Simulation summary

Formula; Space group; System; Method; Remark; Result
cubic W (tungsten); Im3̄m, No. 229; Pb substituting for W at the unstable stacking fault for 1/2[11̄1] slip on (110); r²SCAN; not checked against measurements; "segregation energy (on the site nearest the fault plane, negative if bound) -1.283 eV; change in the fault energy per 1% of sites (estimated for a dilute random solution) -55.5 mJ/m²"
Si-O bond-breaking step in wet etching of SiO₂ (modeled by the Si(OH)₃-OSi(OH)₃ cluster) by liquid water; -; model with 4 extra explicit waters, reacting associatively in pure water; ωB97M-V/SMD//B3LYP-D4; "this method missed its lab check; the change with temperature is unreliable"; "Gibbs energy barrier at 80 °C (largest rise from the reactants or any minimum reached first) 91.2 kJ/mol; log10 of the Eyring rate per bond in s⁻¹ (80 °C, in pure water) -0.6; Gibbs energy barrier at 160 °C (largest rise from the reactants or any minimum reached first) 110.4 kJ/mol; log10 of the Eyring rate per bond in s⁻¹ (160 °C, in pure water) -0.4"
2H-WS2 (P63/mmc) with Nb on 3.12% of the W sites (5.7×10²⁰ cm⁻³); -; bulk layered crystal, periodic array of neutral dopants, at the undoped r2SCAN+rVV10 lattice; r²SCAN+rVV10; not checked against measurements; "mean linear lattice strain if the cell were freed -0.063 %; lattice strain along c if the cell were freed -0.678 %; lattice strain perpendicular to c if the cell were freed 0.245 %; linear lattice strain per dopant density -1.09 Å³; calculated change in the band gap from the dopants' lattice strain alone -0.038 eV"
amorphous Si3N4 with 4.3 NH2 and 4.3 NH per nm²; -; "reaction [C11H19O2]* + Ru(EtCp)2 → EtCp* + [C11H19O2]Ru(EtCp) (Ru(EtCp)2 = bis(ethylcyclopentadienyl)ruthenium) at a full inhibitor layer of 2,2,6,6-tetramethyl-3,5-heptanedione (enol) (bound by Hthd + NH2* → C11H19O2* + NH3; 1.7 per nm²), less one molecule per cell,, 1.16 nm² cell, gas at 10 Pa"; transition-state theory on optB88-vdW//r²SCAN+rVV10; "not checked against measurements; crowded by its periodic images; from a constrained structure, not a true saddle; its edge-sharing tetrahedra may be unusually reactive; one patch of a glass that a learned potential made; the reference layer relaxed to a lower form; the slab has a lower form; with estimated vibrations"; log10 of the rate constant of the reaction from the adsorbed state in s⁻¹ (250 °C) -56.4